Relaxed structures from a DFT study of Nb in place of Hf at the 180° domain wall on (100) in polar orthorhombic (Pca21) HfO2

They can include metastable forms and reference structures, such as a clean host or a free molecule. Learned potentials proposed many of the starting structures, and made any amorphous part.

The defect with the wall at one place (Hf63NbO128, charge +1), relaxed in r2SCAN+rVV10:
192
Lattice="5.0433 5.0175 0 -5.0433 5.0175 0 -0.0796 -0.0986 41.7542" pbc="T T T"
Hf 0.079 4.914 0.173
Hf 0.079 9.932 0.173
O -2.816 5.763 0.607
O 2.227 5.763 0.607
O -1.257 3.394 1.253
O -1.257 8.411 1.253
O 1.261 3.579 1.36
O 1.261 8.596 1.36
O -0.494 0.776 1.943
O -0.494 5.793 1.943
Hf -2.423 4.873 2.438
Hf 2.62 4.873 2.438
Hf 0.051 2.551 2.779
Hf 0.051 7.568 2.779
O -3.101 6.61 3.242
O 1.943 6.61 3.242
O -1.187 3.928 3.851
O 3.856 3.928 3.851
O -3.715 3.912 3.979
O 1.329 3.912 3.979
O -0.609 1.571 4.53
O -0.609 6.589 4.53
Hf -2.454 2.547 5.038
Hf -2.454 7.565 5.039
Hf 0.07 4.874 5.387
Hf 0.07 9.891 5.387
O -3.13 5.851 5.886
O 1.913 5.851 5.886
O -1.194 3.503 6.447
O -1.194 8.52 6.447
O 1.327 3.504 6.596
O 1.328 8.522 6.596
O -0.608 0.833 7.153
O -0.608 5.851 7.153
Hf -2.453 4.877 7.651
Hf 2.59 4.877 7.651
Hf 0.069 2.547 7.997
Hf 0.069 7.565 7.997
O -3.127 6.592 8.507
O 1.916 6.592 8.507
O -1.194 3.916 9.06
O 3.849 3.916 9.06
O -3.717 3.923 9.202
O 1.326 3.923 9.202
O -0.597 1.581 9.789
O -0.596 6.599 9.789
Hf -2.454 2.549 10.262
Hf -2.454 7.567 10.261
Hf 0.074 4.872 10.605
Hf 0.074 9.89 10.605
O -3.101 5.827 11.102
O 1.942 5.827 11.102
O -1.204 3.528 11.681
O -1.204 8.546 11.681
O 1.316 3.48 11.789
O 1.316 8.498 11.789
O -0.508 0.788 12.458
O -0.507 5.806 12.458
Hf -2.463 4.89 12.864
Hf 2.58 4.89 12.864
Hf 0.09 2.568 13.196
Hf 0.091 7.585 13.196
O -2.829 6.732 13.605
O 2.214 6.732 13.605
O -3.822 4.131 14.348
O 1.221 4.131 14.347
O -1.302 3.796 14.351
O 3.741 3.796 14.352
O 0.229 1.719 15.095
O 0.229 6.737 15.096
Hf 2.342 2.572 15.465
Hf 2.342 7.59 15.466
Hf -0.139 4.893 15.797
Hf 4.904 4.892 15.797
O -2.095 5.816 16.248
O 2.948 5.816 16.247
O 1.126 3.49 16.904
O 1.126 8.508 16.907
O -1.398 3.531 17.02
O -1.398 8.55 17.023
O 0.497 0.812 17.601
O 0.497 5.831 17.602
Hf -2.675 4.884 18.056
Hf 2.368 4.885 18.056
Hf -0.145 2.557 18.398
Hf -0.145 7.578 18.401
O -1.999 6.6 18.921
O 3.043 6.6 18.919
O -3.923 3.929 19.498
O 1.12 3.924 19.488
O -1.405 3.926 19.637
O 3.64 3.924 19.648
O 0.531 1.583 20.198
O 0.534 6.606 20.196
Hf 2.376 2.552 20.669
Hf 2.377 7.569 20.666
Hf -0.137 4.884 21
Hf 4.905 4.88 21.019
O -1.976 5.869 21.56
O 3.064 5.865 21.556
O 1.122 3.522 22.088
O 1.131 8.533 22.117
O -1.394 3.517 22.247
O -1.4 8.539 22.279
O 0.557 0.849 22.812
O 0.54 5.853 22.803
Hf -2.65 4.903 23.288
Hf 2.371 4.893 23.286
Hf -0.146 2.562 23.597
Hf -0.123 7.571 23.632
O -1.972 6.613 24.183
O 3.064 6.602 24.151
O -3.927 3.947 24.738
O 1.142 3.852 24.709
O -1.392 3.918 24.857
O 3.695 3.959 24.92
O 0.523 1.471 25.441
O 0.584 6.566 25.387
Hf -2.639 2.532 25.899
Hf 2.43 2.561 25.939
Hf -0.126 4.871 26.253
Nb -0.097 9.905 26.259
O 3.167 5.832 26.741
O -1.945 5.864 26.781
O 1.101 8.577 27.248
O 1.127 3.481 27.311
O -1.409 3.499 27.466
O -1.368 8.538 27.456
O 0.513 0.8 27.969
O 0.614 5.877 27.973
Hf -2.645 4.871 28.542
Hf 2.408 4.867 28.548
Hf -0.136 2.547 28.885
Hf -0.132 7.541 28.885
O -1.965 6.582 29.36
O 3.081 6.577 29.365
O -3.913 3.898 29.891
O 1.13 3.917 29.914
O -1.389 3.906 30.068
O 3.652 3.901 30.076
O 0.568 1.544 30.584
O 0.552 6.572 30.607
Hf -2.655 2.54 31.158
Hf 2.39 2.543 31.162
Hf -0.133 4.873 31.505
Hf 4.908 4.874 31.497
O -1.97 5.847 31.977
O 3.074 5.848 31.978
O 1.123 3.495 32.528
O 1.123 8.518 32.52
O -1.397 3.502 32.686
O -1.396 8.522 32.689
O 0.55 0.839 33.219
O 0.553 5.854 33.226
Hf -2.658 4.869 33.77
Hf 2.388 4.868 33.773
Hf -0.141 2.537 34.115
Hf -0.142 7.554 34.114
O -1.979 6.582 34.595
O 3.065 6.582 34.596
O -3.924 3.911 35.141
O 1.12 3.912 35.144
O -1.4 3.912 35.3
O 3.643 3.911 35.301
O 0.541 1.559 35.85
O 0.54 6.578 35.852
Hf -2.665 2.545 36.381
Hf 2.379 2.544 36.382
Hf -0.143 4.873 36.729
Hf 4.901 4.873 36.73
O -1.987 5.845 37.214
O 3.056 5.845 37.214
O 1.117 3.504 37.764
O 1.117 8.522 37.764
O -1.41 3.492 37.896
O -1.41 8.509 37.896
O 0.504 0.81 38.499
O 0.504 5.827 38.499
Hf -2.647 4.865 38.99
Hf 2.396 4.865 38.99
Hf -0.177 2.543 39.33
Hf -0.177 7.56 39.33
O -2.109 6.645 39.801
O 2.934 6.645 39.801
O -3.857 3.834 40.385
O 1.186 3.834 40.386
O -1.337 4.026 40.492
O 3.707 4.026 40.492
O 0.209 1.649 41.138
O 0.209 6.667 41.138
Hf -2.676 2.5 41.596
Hf 2.367 2.5 41.596

The defect with the wall at one place (Hf63NbO128, charge +1), relaxed in r2SCAN+rVV10:
192
Lattice="5.0433 5.0175 0 -5.0433 5.0175 0 -0.0796 -0.0986 41.7542" pbc="T T T"
Hf -4.94 4.931 0.158
Hf 0.103 4.931 0.158
O -2.783 5.781 0.615
O 2.261 5.781 0.614
O -1.236 3.404 1.26
O -1.236 8.422 1.26
O 1.284 3.596 1.367
O 1.284 8.614 1.367
O -0.464 0.786 1.952
O -0.464 5.803 1.952
Hf -2.396 4.888 2.423
Hf 2.647 4.888 2.423
Hf 0.075 2.566 2.763
Hf 0.075 7.583 2.763
O -3.076 6.621 3.253
O 1.967 6.621 3.253
O -1.162 3.939 3.856
O 3.881 3.939 3.857
O -3.689 3.926 3.989
O 1.354 3.927 3.988
O -0.585 1.585 4.539
O -0.585 6.603 4.539
Hf -2.429 2.558 5.024
Hf -2.43 7.576 5.024
Hf 0.093 4.886 5.372
Hf 0.093 9.904 5.372
O -3.112 5.87 5.901
O 1.932 5.87 5.901
O -1.171 3.519 6.45
O -1.171 8.536 6.453
O 1.352 3.518 6.607
O 1.352 8.537 6.611
O -0.593 0.848 7.157
O -0.592 5.867 7.157
Hf -2.43 4.894 7.638
Hf 2.613 4.894 7.638
Hf 0.087 2.56 7.98
Hf 0.086 7.581 7.983
O -3.12 6.594 8.527
O 1.922 6.594 8.529
O -1.175 3.926 9.06
O 3.869 3.93 9.07
O -3.696 3.931 9.233
O 1.349 3.932 9.222
O -0.598 1.582 9.777
O -0.601 6.606 9.775
Hf -2.434 2.557 10.255
Hf -2.436 7.574 10.251
Hf 0.082 4.891 10.583
Hf 0.083 9.905 10.602
O -3.126 5.874 11.149
O 1.914 5.879 11.152
O -1.176 3.532 11.668
O -1.185 8.543 11.697
O 1.34 3.523 11.833
O 1.345 8.546 11.865
O -0.615 0.859 12.395
O -0.597 5.862 12.387
Hf -2.426 4.899 12.872
Hf 2.595 4.91 12.873
Hf 0.092 2.568 13.182
Hf 0.068 7.577 13.217
O -3.121 6.608 13.739
O 1.915 6.619 13.77
O -1.197 3.857 14.292
O 3.872 3.953 14.323
O 1.337 3.924 14.443
O -3.75 3.965 14.506
O -0.577 1.476 15.027
O -0.64 6.571 14.973
Hf -2.485 2.567 15.524
Hf -2.46 7.556 15.485
Hf 0.072 4.877 15.839
Nb 0.043 9.911 15.845
O -3.221 5.837 16.328
O 1.892 5.869 16.367
O -1.156 8.583 16.834
O -1.182 3.488 16.897
O 1.312 8.543 17.041
O 1.355 3.505 17.051
O -0.566 0.807 17.557
O -0.666 5.882 17.562
Hf -2.462 4.872 18.134
Hf 2.591 4.876 18.128
Hf 0.083 2.553 18.472
Hf 0.079 7.547 18.472
O -3.13 6.586 18.949
O 1.915 6.59 18.945
O -1.184 3.922 19.501
O 3.86 3.903 19.478
O -3.707 3.909 19.658
O 1.335 3.914 19.65
O -0.613 1.552 20.178
O -0.597 6.58 20.201
Hf -2.443 2.549 20.747
Hf -2.441 7.563 20.742
Hf -4.957 4.878 21.085
Hf 0.084 4.877 21.091
O -3.114 5.846 21.558
O 1.93 5.845 21.557
O -1.175 3.5 22.115
O -1.175 8.523 22.108
O 1.344 3.502 22.26
O 1.343 8.522 22.263
O -0.58 0.831 22.83
O -0.583 5.847 22.836
Hf -2.436 4.87 23.357
Hf 2.609 4.871 23.354
Hf 0.097 2.545 23.7
Hf 0.097 7.562 23.699
O -3.077 6.616 24.154
O 1.967 6.616 24.153
O -1.18 3.898 24.734
O 3.864 3.897 24.73
O 1.339 3.939 24.848
O -3.704 3.938 24.85
O -0.484 1.613 25.506
O -0.483 6.632 25.508
Hf -2.439 2.537 25.959
Hf -2.438 7.555 25.958
Hf -4.919 4.857 26.29
Hf 0.124 4.857 26.289
O -2.807 5.711 26.659
O 2.236 5.71 26.659
O 1.245 3.299 27.407
O -1.276 3.633 27.402
O 1.245 8.316 27.408
O -1.276 8.651 27.402
O 0.251 0.698 28.149
O 0.251 5.715 28.149
Hf -2.667 4.862 28.559
Hf 2.376 4.862 28.559
Hf -0.114 2.54 28.891
Hf -0.114 7.557 28.892
O -2.07 6.642 29.296
O 2.974 6.642 29.296
O -3.892 3.95 29.966
O 1.151 3.95 29.966
O -1.372 3.902 30.073
O 3.671 3.902 30.073
O 0.524 1.604 30.652
O 0.525 6.621 30.652
Hf -2.65 2.558 31.15
Hf 2.393 2.558 31.15
Hf -0.122 4.881 31.493
Hf 4.921 4.881 31.493
O -1.979 5.849 31.965
O 3.064 5.849 31.965
O 1.141 3.507 32.552
O 1.141 8.524 32.552
O -1.381 3.514 32.693
O -1.381 8.532 32.693
O 0.552 0.838 33.246
O 0.552 5.856 33.246
Hf -2.644 4.883 33.758
Hf 2.399 4.883 33.758
Hf -0.122 2.553 34.104
Hf -0.122 7.571 34.103
O -1.967 6.597 34.6
O 3.076 6.597 34.6
O -3.902 3.926 35.158
O 1.141 3.926 35.158
O -1.381 3.928 35.306
O 3.663 3.928 35.306
O 0.555 1.579 35.867
O 0.556 6.597 35.867
Hf -2.645 2.556 36.367
Hf 2.399 2.556 36.367
Hf -0.12 4.883 36.716
Hf 4.924 4.883 36.716
O -1.965 5.859 37.222
O 3.078 5.859 37.222
O 1.14 3.518 37.775
O 1.14 8.536 37.775
O -1.387 3.502 37.902
O -1.387 8.52 37.902
O 0.527 0.821 38.51
O 0.527 5.838 38.51
Hf -2.625 4.88 38.975
Hf 2.419 4.88 38.975
Hf -0.15 2.557 39.316
Hf -0.15 7.574 39.316
O -2.08 6.655 39.81
O 2.964 6.655 39.81
O -3.835 3.852 40.392
O 1.209 3.852 40.392
O -1.316 4.037 40.5
O 3.728 4.037 40.5
O 0.243 1.667 41.146
O 0.243 6.684 41.146
Hf -2.652 2.516 41.58
Hf 2.391 2.517 41.58

The defect with the wall at one place (Hf63NbO128, charge +1), relaxed in r2SCAN+rVV10:
192
Lattice="5.0433 5.0175 0 -5.0433 5.0175 0 -0.0796 -0.0986 41.7542" pbc="T T T"
Hf 0.082 4.918 0.167
Hf 0.082 9.936 0.167
O -2.807 5.769 0.612
O 2.236 5.768 0.612
O -1.255 3.396 1.258
O -1.255 8.413 1.258
O 1.265 3.584 1.365
O 1.265 8.601 1.365
O -0.487 0.777 1.949
O -0.487 5.794 1.949
Hf -2.418 4.877 2.431
Hf 2.626 4.877 2.431
Hf 0.055 2.554 2.772
Hf 0.055 7.572 2.772
O -3.096 6.612 3.249
O 1.948 6.612 3.249
O -1.183 3.93 3.855
O 3.861 3.93 3.855
O -3.71 3.916 3.983
O 1.334 3.916 3.983
O -0.603 1.575 4.537
O -0.603 6.593 4.537
Hf -2.45 2.549 5.031
Hf -2.45 7.566 5.032
Hf 0.074 4.876 5.38
Hf 0.074 9.893 5.38
O -3.126 5.855 5.893
O 1.917 5.855 5.893
O -1.19 3.507 6.451
O -1.19 8.524 6.451
O 1.331 3.506 6.6
O 1.331 8.523 6.6
O -0.604 0.835 7.16
O -0.604 5.853 7.16
Hf -2.45 4.881 7.644
Hf 2.594 4.881 7.644
Hf 0.072 2.551 7.989
Hf 0.072 7.569 7.99
O -3.125 6.594 8.514
O 1.919 6.594 8.514
O -1.192 3.918 9.065
O 3.851 3.918 9.066
O -3.714 3.927 9.206
O 1.329 3.928 9.205
O -0.594 1.585 9.796
O -0.593 6.603 9.796
Hf -2.452 2.551 10.255
Hf -2.452 7.568 10.255
Hf 0.075 4.874 10.599
Hf 0.076 9.892 10.598
O -3.099 5.83 11.108
O 1.943 5.83 11.108
O -1.203 3.532 11.686
O -1.203 8.548 11.688
O 1.317 3.481 11.79
O 1.317 8.5 11.793
O -0.506 0.789 12.464
O -0.507 5.809 12.467
Hf -2.463 4.894 12.858
Hf 2.582 4.893 12.856
Hf 0.088 2.57 13.189
Hf 0.09 7.59 13.19
O -2.828 6.734 13.613
O 2.217 6.734 13.61
O 1.222 4.134 14.344
O -1.302 3.8 14.354
O 3.743 3.8 14.362
O -3.821 4.135 14.357
O 0.226 1.721 15.1
O 0.234 6.748 15.103
Hf 2.343 2.579 15.461
Hf 2.34 7.593 15.461
Hf -0.136 4.898 15.781
Hf 4.904 4.895 15.799
O -2.09 5.825 16.257
O 2.945 5.818 16.254
O 1.124 3.5 16.894
O 1.134 8.512 16.926
O -1.392 3.539 17.014
O -1.397 8.562 17.046
O 0.512 0.824 17.606
O 0.491 5.824 17.602
Hf -2.664 4.904 18.057
Hf 2.356 4.891 18.057
Hf -0.155 2.568 18.368
Hf -0.132 7.576 18.405
O -2 6.628 18.928
O 3.037 6.614 18.895
O 1.135 3.86 19.49
O -3.933 3.957 19.521
O -1.399 3.918 19.625
O 3.688 3.958 19.688
O 0.503 1.479 20.214
O 0.566 6.576 20.163
Hf 2.422 2.563 20.706
Hf 2.396 7.552 20.666
Hf -0.132 4.871 21.022
Nb -0.102 9.906 21.028
O 3.152 5.831 21.502
O -1.959 5.862 21.541
O 1.098 8.574 22.023
O 1.124 3.479 22.084
O -1.414 3.5 22.233
O -1.372 8.539 22.223
O 0.502 0.798 22.738
O 0.604 5.874 22.744
Hf -2.651 4.87 23.309
Hf 2.402 4.867 23.315
Hf -0.141 2.549 23.654
Hf -0.136 7.542 23.653
O -1.972 6.583 24.125
O 3.073 6.579 24.131
O -3.917 3.9 24.662
O 1.127 3.918 24.684
O -1.393 3.907 24.836
O 3.648 3.901 24.843
O 0.562 1.545 25.352
O 0.546 6.573 25.376
Hf -2.659 2.54 25.926
Hf 2.386 2.543 25.929
Hf -0.137 4.873 26.273
Hf 4.904 4.874 26.265
O -1.974 5.847 26.745
O 3.071 5.848 26.746
O 1.12 3.494 27.297
O 1.12 8.518 27.29
O -1.401 3.503 27.456
O -1.4 8.523 27.459
O 0.549 0.839 27.986
O 0.552 5.854 27.992
Hf -2.661 4.87 28.539
Hf 2.385 4.869 28.543
Hf -0.141 2.537 28.883
Hf -0.141 7.554 28.883
O -1.976 6.579 29.366
O 3.068 6.579 29.367
O -3.925 3.912 29.91
O 1.119 3.913 29.913
O -1.402 3.907 30.075
O 3.642 3.907 30.077
O 0.548 1.557 30.61
O 0.547 6.576 30.612
Hf -2.662 2.542 31.154
Hf 2.381 2.542 31.154
Hf -0.142 4.874 31.496
Hf 4.901 4.874 31.496
O -1.978 5.85 31.985
O 3.066 5.85 31.985
O 1.118 3.501 32.531
O 1.118 8.519 32.53
O -1.402 3.504 32.693
O -1.402 8.521 32.693
O 0.544 0.837 33.233
O 0.543 5.854 33.233
Hf -2.662 4.872 33.766
Hf 2.381 4.872 33.766
Hf -0.145 2.54 34.109
Hf -0.145 7.558 34.109
O -1.982 6.583 34.603
O 3.062 6.583 34.603
O -3.925 3.913 35.149
O 1.118 3.913 35.149
O -1.402 3.915 35.306
O 3.641 3.915 35.306
O 0.538 1.564 35.859
O 0.538 6.582 35.859
Hf -2.666 2.546 36.376
Hf 2.378 2.546 36.376
Hf -0.142 4.874 36.724
Hf 4.901 4.874 36.724
O -1.986 5.848 37.221
O 3.057 5.848 37.221
O 1.118 3.508 37.77
O 1.118 8.525 37.77
O -1.409 3.493 37.901
O -1.409 8.511 37.901
O 0.506 0.811 38.506
O 0.506 5.829 38.506
Hf -2.646 4.869 38.984
Hf 2.397 4.868 38.984
Hf -0.173 2.546 39.325
Hf -0.173 7.563 39.325
O -2.103 6.646 39.807
O 2.94 6.646 39.807
O -3.855 3.839 40.391
O 1.188 3.839 40.391
O -1.336 4.027 40.498
O 3.708 4.027 40.498
O 0.217 1.654 41.144
O 0.217 6.672 41.144
Hf -2.673 2.504 41.589
Hf 2.371 2.504 41.589

The defect with the wall at one place (Hf63NbO128, charge +1), relaxed in r2SCAN+rVV10:
192
Lattice="5.0433 5.0175 0 -5.0433 5.0175 0 -0.0796 -0.0986 41.7542" pbc="T T T"
Hf 0.083 4.92 0.167
Hf 0.082 9.938 0.167
O -2.807 5.771 0.612
O 2.236 5.771 0.612
O -1.254 3.398 1.258
O -1.254 8.416 1.258
O 1.265 3.586 1.365
O 1.265 8.604 1.365
O -0.486 0.78 1.949
O -0.486 5.797 1.949
Hf -2.417 4.88 2.432
Hf 2.626 4.88 2.432
Hf 0.056 2.557 2.773
Hf 0.056 7.575 2.772
O -3.096 6.615 3.25
O 1.948 6.615 3.249
O -1.181 3.933 3.855
O 3.862 3.933 3.855
O -3.709 3.919 3.985
O 1.335 3.919 3.985
O -0.604 1.579 4.536
O -0.604 6.596 4.536
Hf -2.448 2.553 5.032
Hf -2.448 7.57 5.032
Hf 0.075 4.88 5.38
Hf 0.075 9.898 5.38
O -3.128 5.862 5.896
O 1.915 5.861 5.895
O -1.189 3.511 6.451
O -1.189 8.529 6.451
O 1.334 3.512 6.604
O 1.333 8.53 6.605
O -0.607 0.842 7.155
O -0.607 5.859 7.155
Hf -2.448 4.886 7.646
Hf 2.596 4.886 7.646
Hf 0.071 2.555 7.99
Hf 0.071 7.573 7.99
O -3.132 6.593 8.52
O 1.912 6.594 8.519
O -1.19 3.924 9.064
O 3.853 3.924 9.065
O -3.712 3.929 9.218
O 1.331 3.93 9.217
O -0.607 1.581 9.778
O -0.607 6.598 9.779
Hf -2.451 2.554 10.257
Hf -2.451 7.572 10.257
Hf 0.072 4.883 10.602
Hf 0.073 9.902 10.602
O -3.126 5.861 11.136
O 1.915 5.86 11.134
O -1.192 3.52 11.682
O -1.192 8.537 11.683
O 1.329 3.506 11.822
O 1.33 8.527 11.825
O -0.593 0.833 12.415
O -0.594 5.852 12.418
Hf -2.451 4.887 12.868
Hf 2.591 4.886 12.867
Hf 0.075 2.562 13.212
Hf 0.077 7.582 13.211
O -3.102 6.623 13.734
O 1.946 6.626 13.725
O -1.204 3.902 14.304
O 3.841 3.91 14.309
O -3.724 3.955 14.415
O 1.316 3.959 14.403
O -0.512 1.624 15.089
O -0.495 6.662 15.084
Hf -2.466 2.539 15.474
Hf -2.455 7.57 15.469
Hf -4.947 4.865 15.809
Hf 0.079 4.869 15.794
O -2.786 5.72 16.229
O 2.193 5.721 16.232
O 1.219 3.304 16.95
O -1.299 3.626 16.97
O 1.227 8.326 16.986
O -1.302 8.677 16.992
O 0.272 0.708 17.712
O 0.208 5.702 17.717
Hf -2.691 4.88 18.082
Hf 2.32 4.86 18.077
Hf -0.144 2.545 18.379
Hf -0.132 7.554 18.414
O 2.952 6.631 18.842
O -2.097 6.664 18.877
O 1.133 3.877 19.521
O -1.398 3.885 19.627
O -3.929 3.972 19.552
O 3.692 3.931 19.686
O 0.473 1.495 20.236
O 0.534 6.593 20.184
Hf 2.412 2.559 20.709
Hf 2.385 7.544 20.667
Hf -0.14 4.861 21.024
Nb -0.108 9.897 21.03
O -1.978 5.848 21.521
O 3.133 5.816 21.485
O 1.095 8.562 22.034
O 1.12 3.469 22.094
O -1.417 3.496 22.234
O -1.375 8.537 22.223
O 0.49 0.787 22.742
O 0.591 5.862 22.748
Hf -2.656 4.863 23.309
Hf 2.396 4.862 23.315
Hf -0.144 2.544 23.655
Hf -0.138 7.538 23.653
O -1.978 6.58 24.118
O 3.066 6.576 24.127
O -3.919 3.897 24.665
O 1.124 3.915 24.687
O -1.396 3.902 24.836
O 3.646 3.896 24.843
O 0.558 1.542 25.353
O 0.543 6.57 25.377
Hf 2.384 2.539 25.929
Hf 2.381 7.553 25.926
Hf -0.138 4.869 26.273
Hf 4.903 4.869 26.266
O -1.976 5.844 26.744
O 3.069 5.844 26.745
O 1.12 3.49 27.297
O 1.119 8.513 27.291
O -1.402 3.5 27.457
O -1.401 8.519 27.46
O 0.548 0.835 27.986
O 0.551 5.851 27.992
Hf -2.662 4.867 28.539
Hf 2.384 4.866 28.543
Hf -0.142 2.534 28.883
Hf -0.142 7.551 28.883
O -1.977 6.576 29.366
O 3.067 6.576 29.367
O -3.925 3.909 29.91
O 1.119 3.91 29.913
O -1.402 3.905 30.076
O 3.641 3.904 30.077
O 0.548 1.554 30.61
O 0.547 6.573 30.611
Hf -2.663 2.54 31.154
Hf 2.381 2.54 31.155
Hf -0.143 4.872 31.496
Hf 4.9 4.872 31.496
O -1.978 5.848 31.985
O 3.065 5.848 31.985
O 1.118 3.5 32.531
O 1.118 8.518 32.531
O -1.403 3.502 32.693
O -1.403 8.52 32.693
O 0.543 0.836 33.232
O 0.543 5.853 33.233
Hf -2.663 4.871 33.767
Hf 2.381 4.871 33.767
Hf -0.145 2.539 34.11
Hf -0.145 7.557 34.11
O -1.982 6.583 34.603
O 3.061 6.583 34.603
O -3.926 3.912 35.149
O 1.118 3.912 35.149
O -1.403 3.915 35.306
O 3.64 3.915 35.306
O 0.538 1.564 35.859
O 0.538 6.581 35.859
Hf -2.666 2.546 36.376
Hf 2.377 2.546 36.377
Hf -0.143 4.874 36.724
Hf 4.901 4.874 36.724
O -1.986 5.849 37.221
O 3.057 5.849 37.221
O 1.118 3.509 37.77
O 1.118 8.526 37.77
O -1.409 3.494 37.901
O -1.409 8.511 37.901
O 0.506 0.812 38.506
O 0.506 5.83 38.506
Hf -2.646 4.87 38.984
Hf 2.397 4.87 38.984
Hf -0.173 2.547 39.325
Hf -0.173 7.565 39.325
O -2.103 6.647 39.807
O 2.94 6.647 39.807
O -3.855 3.84 40.391
O 1.188 3.84 40.391
O -1.335 4.029 40.498
O 3.708 4.029 40.498
O 0.217 1.656 41.144
O 0.217 6.674 41.144
Hf -2.672 2.506 41.59
Hf 2.371 2.506 41.59

The defect with the wall at one place (Hf63NbO128, charge +1), relaxed in r2SCAN+rVV10:
192
Lattice="5.0433 5.0175 0 -5.0433 5.0175 0 -0.0796 -0.0986 41.7542" pbc="T T T"
Hf 0.083 4.919 0.167
Hf 0.083 9.937 0.167
O -2.807 5.77 0.612
O 2.236 5.77 0.612
O -1.254 3.397 1.258
O -1.254 8.414 1.258
O 1.266 3.585 1.365
O 1.265 8.603 1.365
O -0.486 0.778 1.949
O -0.486 5.796 1.949
Hf -2.417 4.878 2.432
Hf 2.627 4.878 2.432
Hf 0.057 2.556 2.773
Hf 0.056 7.573 2.772
O 1.948 6.613 3.25
O -3.095 6.613 3.25
O -1.18 3.932 3.855
O 3.863 3.932 3.855
O -3.707 3.917 3.986
O 1.336 3.917 3.986
O -0.603 1.576 4.536
O -0.603 6.594 4.536
Hf -2.447 2.551 5.033
Hf -2.447 7.568 5.033
Hf 0.076 4.879 5.381
Hf 0.076 9.896 5.381
O -3.127 5.86 5.897
O 1.916 5.86 5.897
O -1.187 3.509 6.451
O -1.187 8.527 6.451
O 1.336 3.511 6.606
O 1.336 8.529 6.607
O -0.607 0.841 7.154
O -0.607 5.858 7.154
Hf -2.445 4.884 7.647
Hf 2.598 4.884 7.647
Hf 0.073 2.553 7.99
Hf 0.073 7.57 7.991
O -3.132 6.589 8.523
O 1.911 6.589 8.523
O -1.188 3.921 9.064
O 3.856 3.921 9.064
O -3.708 3.924 9.224
O 1.334 3.925 9.223
O -0.61 1.575 9.773
O -0.61 6.593 9.773
Hf -2.447 2.55 10.26
Hf -2.448 7.568 10.26
Hf 0.073 4.882 10.603
Hf 0.073 9.899 10.603
O -3.133 5.864 11.143
O 1.909 5.864 11.143
O -1.189 3.518 11.681
O -1.189 8.535 11.682
O 1.333 3.509 11.837
O 1.333 8.527 11.839
O -0.607 0.842 12.396
O -0.607 5.86 12.399
Hf -2.45 4.887 12.872
Hf 2.594 4.887 12.871
Hf 0.073 2.555 13.215
Hf 0.074 7.575 13.217
O -3.128 6.594 13.76
O 1.915 6.596 13.758
O -1.191 3.92 14.299
O 3.853 3.921 14.303
O 1.331 3.933 14.44
O -3.712 3.932 14.451
O -0.595 1.588 15.033
O -0.596 6.608 15.036
Hf -2.45 2.555 15.487
Hf -2.449 7.574 15.482
Hf -4.969 4.879 15.834
Hf 0.075 4.878 15.818
O -3.104 5.843 16.362
O 1.935 5.84 16.351
O -1.195 3.535 16.92
O -1.203 8.554 16.932
O 1.321 3.493 17.021
O 1.323 8.518 17.048
O -0.527 0.81 17.694
O -0.52 5.804 17.698
Hf -2.452 4.905 18.097
Hf 2.578 4.905 18.093
Hf 0.101 2.582 18.401
Hf 0.088 7.579 18.421
O 2.158 6.735 18.843
O -2.819 6.749 18.86
O -1.309 3.739 19.583
O 3.778 3.849 19.613
O 1.22 4.097 19.59
O -3.844 4.166 19.631
O 0.213 1.587 20.311
O 0.186 6.733 20.317
Hf 2.417 2.589 20.719
Hf 2.327 7.561 20.71
Hf -0.146 4.876 21.038
Nb 4.937 4.905 21.042
O 3.019 5.782 21.428
O -2.089 5.807 21.471
O 1.138 3.438 22.119
O 1.107 8.537 22.089
O -1.403 3.518 22.231
O -1.356 8.573 22.215
O 0.45 0.768 22.756
O 0.556 5.834 22.772
Hf -2.66 4.863 23.311
Hf 2.389 4.863 23.314
Hf -0.143 2.554 23.657
Hf -0.135 7.55 23.655
O -1.993 6.597 24.093
O 3.049 6.59 24.105
O -3.919 3.91 24.683
O 1.125 3.924 24.698
O -1.394 3.905 24.834
O 3.647 3.9 24.839
O 0.552 1.549 25.353
O 0.537 6.581 25.379
Hf -2.663 2.54 25.925
Hf 2.384 2.543 25.925
Hf -0.136 4.873 26.273
Hf 4.905 4.871 26.267
O -1.979 5.845 26.736
O 3.066 5.846 26.738
O 1.122 3.491 27.299
O 1.122 8.513 27.296
O -1.399 3.504 27.454
O -1.399 8.522 27.456
O 0.548 0.836 27.985
O 0.55 5.851 27.992
Hf -2.66 4.869 28.538
Hf 2.385 4.867 28.541
Hf -0.14 2.536 28.882
Hf -0.14 7.554 28.882
O -1.976 6.579 29.362
O 3.068 6.578 29.363
O -3.923 3.913 29.911
O 1.121 3.913 29.912
O -1.4 3.907 30.074
O 3.643 3.906 30.075
O 0.548 1.557 30.608
O 0.548 6.576 30.61
Hf -2.661 2.542 31.153
Hf 2.382 2.542 31.153
Hf -0.142 4.874 31.495
Hf 4.902 4.874 31.495
O -1.977 5.85 31.983
O 3.066 5.85 31.984
O 1.119 3.501 32.53
O 1.119 8.519 32.53
O -1.402 3.504 32.691
O -1.402 8.521 32.692
O 0.544 0.837 33.231
O 0.544 5.854 33.231
Hf -2.662 4.872 33.766
Hf 2.381 4.872 33.765
Hf -0.144 2.54 34.108
Hf -0.144 7.558 34.108
O -1.982 6.584 34.602
O 3.062 6.584 34.602
O -3.925 3.913 35.148
O 1.118 3.913 35.148
O -1.402 3.915 35.305
O 3.641 3.915 35.305
O 0.538 1.564 35.858
O 0.538 6.581 35.858
Hf -2.666 2.546 36.375
Hf 2.377 2.546 36.375
Hf -0.143 4.874 36.723
Hf 4.901 4.874 36.723
O -1.986 5.848 37.22
O 3.057 5.849 37.22
O 1.118 3.508 37.769
O 1.118 8.526 37.769
O -1.409 3.493 37.901
O -1.409 8.511 37.901
O 0.506 0.812 38.505
O 0.506 5.829 38.505
Hf -2.646 4.869 38.984
Hf 2.397 4.869 38.984
Hf -0.173 2.546 39.324
Hf -0.173 7.564 39.324
O -2.103 6.646 39.807
O 2.94 6.646 39.807
O -3.855 3.84 40.39
O 1.188 3.84 40.39
O -1.335 4.028 40.497
O 3.708 4.028 40.497
O 0.218 1.655 41.143
O 0.218 6.673 41.143
Hf -2.672 2.505 41.589
Hf 2.371 2.505 41.589
